Simulation summary

crystal  symmetry  case  method  result
TiZn2Ge  P4/mmm  -  SCAN+rVV10  formation enthalpy -0.37 eV per atom
Pd3B  P6_322  -  DFT (r2SCAN)  DOS near EF (about ±0.2 eV) 0.324 states/eV per atom
Ga2PbBr6  R3  -1.5% biaxial strain in the (0001) plane  mTASK  calculated lowest direct bandgap 4.217 eV
InAu2Sb  R-3m  +2.4% uniaxial strain along [1-100]  HSEsol  DOS near EF (about ±0.2 eV) 0.373 states/eV per atom; Fermi-surface average of vF 12.50 10⁵ m/s; longitudinal stress in uniaxial tension (+) or compression (−) -0.273 GPa